Calculated properties

With vdW-DF2, we obtain for NF3 on an otherwise clean Pd(111) surface (coverage 0.95 per nm², reacted: split into NF2 (on Pd) and F (on Pd), 1 F-N bond opened) (remark: the same calculation in r2SCAN+rVV10 missed its lab check; other products may be lower) a reactive adsorption energy from the gas (negative if exothermic) of -1.80 eV. With DFT (r2SCAN), we obtain for the Ga-N pair (Ga_Sn–N_O) in rutile tin(IV) oxide [P42/mnm] (charge +4, C1 symmetry, atom: the defect's N, with 2 O as neighbours) an Einstein frequency along the stiffest axis (all other atoms fixed) of 977 cm⁻¹, a middle principal Einstein frequency of the atom with the rest of the lattice held fixed of 950 cm⁻¹ and a lowest principal Einstein frequency of the atom with the rest of the lattice held fixed of 352 cm⁻¹. Calculations on gaseous Rh(thd) (name: (2,2,6,6-tetramethyl-3,5-heptanedionato)rhodium) with binary-encounter-Bethe (BEB) theory on G0W0 levels//ωB97X-D3(BJ) (remark: not checked against measurements; a ground state's spin is unsure; spin-contaminated) yield a peak total electron-impact ionisation cross-section of 42.2 Å² and a position of the maximum in the electron ionisation cross-section of 74 eV. Calculations on 4H-SiC (P63mc) with Pb on 1.56% of the C sites (7.6×10²⁰ cm⁻³) (periodic array of neutral dopants, site beside 4 Si (hexagonal), at the undoped r2SCAN lattice, site symmetry 3m, no spin-orbit coupling) with DFT (r2SCAN) (remark: not checked against measurements; another form is close in energy, and other methods may prefer it) yield a shift caused by doping in the lowest of the levels split from the top of the valence band of -0.136 eV, a spectral weight of the lowest sublevel of the split valence band edge of 82 %, a doping-induced shift of the second-lowest sublevel of the split valence band edge of 1.130 eV and a spectral weight of the second-lowest sublevel of the split valence band edge of 13 %.